Computed values

According to PBEsol, for the best-conducting or the mean polarisation, Co2ZnSi (P4/mmm) (wavelength: 555, thickness: 200) (remark: above a zero of ε1 at 3.12 eV that is too damped to count) has an energy of the first plasmon for the polarisation of highest conductivity or averaged over polarisations of 20.94 eV.
According to r²SCAN+U, perovskite KUO3 has a B0 of 146 GPa.
According to r²SCAN+U, for one domain at 0 K, MgFe3Cr8O16 (P-4m2, No. 115) has an absolute value of the piezoelectric charge constant d33 along the c axis of 0.0 pC/N.
At the r²SCAN level, ZnInGaTe4(1 0 3) surface (I-4, No. 82) shows a surface energy per unit area of 0.40 J/m2.
According to r²SCAN+rVV10, ZnAlSbTe (Pmm2) has a volume of 28.7 Å³/atom.
According to PBEsol, HfTaPt6 (P63/mmc) (wavelength: 555, thickness: 200) has a CIELAB b* of -6, a chroma in the L*a*b* color space of 6, a solar absorptance αs (flat surface) of 44 %, a T_vis (daylight, 200 nm thick film) of 0.00 %, a width of the photon-energy interval showing hyperbolic behaviour of 0.00 eV and a reflectance difference between polarizations at 555 nm of 2 points.
At the r²SCAN level, Ca2NiRh4B4(1 3 3) surface (Fmmm, No. 69) (without spin polarization) shows an electron work function of 3.91 eV.
At the r²SCAN+U+rVV10 level, nickel sulphate (Cmcm, No. 63) shows a theoretical VBM–CBM gap of 3.78 eV.
At the r²SCAN level, L21 Ni2MnSi shows a B0 of 194 GPa.
According to r²SCAN+rVV10, Ta5Rh (C2/m, No. 12) has a mass density of 16.36 g/cm³, an energy above the lowest-energy combination of other phases of -2 meV per atom, a cohesive energy Ec of 8.17 eV/atom and a Fermi-level density of states of 0.54 per eV per atom.
According to HSE06, Mg2GaSbN4 (Pmn2_1, No. 31) has a theoretical VBM–CBM gap of 2.70 eV.
At the r²SCAN level, Y12Cu5In (Immm, No. 71) shows a mass density of 5.32 g/cm³, an energy above the lowest-energy combination of other phases of 10 meV per atom, a cohesive energy Ec of 4.19 eV/atom and a Fermi-level density of states of 0.70 per eV per atom.